Sn2ZnPt(10-10) [#164], t_film = 11.4 Å | GGA-PBE | DOS within ~0.2 eV of E_F: 0.467 states/eV per atom